[HSE06] Cu2YGdO4 in R-3m: calculated band gap = 3.90 eV
[PBEsol] YGe3 in Cmcm: calculated band gap = 0.00 eV
[HSE06] K2Ge2S5·H2O in P1: calculated band gap = 3.91 eV
[r2SCAN] Hf6ON2 in P-31m: calculated band gap = 0.00 eV
[HSE06] HoGaO3 in Pnma (remark: 4f levels left out): calculated band gap = 5.75 eV
[r2SCAN] GaSe2 in I41: calculated band gap = 1.13 eV
[DD-r2SCANH] aluminum fluoride oxide (AlOF) in P-6m2: calculated band gap = 9.42 eV
[vdW-DF3-opt2] Bi3Na4 in Pmmm: calculated band gap = 0.00 eV
[HSE06] ordered Hg0.5Cd0.5Se in P-4m2: calculated band gap = 0.64 eV
[HSE06] Mo3Al4Mn2BeMgO16 in P3m1: calculated band gap = 2.38 eV
[r2SCAN+U] WVO5 in Pnma: calculated band gap = 1.79 eV
[r2SCAN+U] CuLaO3 in P21/c: calculated band gap = 0.65 eV